Computed values

PBEsol predicts that substitutional Nb on the vanadium site (site 2 of 2) in monoclinic V2WMoSi8 (space group No. 10) (1 of 4 replaced) has an electronic DOS in a window of about ±0.4 eV centered on the Fermi energy of 0.312 states/eV per atom. HSE06 predicts that a neutral vacancy on the Zn sublattice in tetragonal MgCd2ZnSe4 (space group No. 111) (32-atom host supercell) (remark: doubtful) has a total magnetization of the cell of 0.250 μB and a maximum local spin moment of 0.032 μB.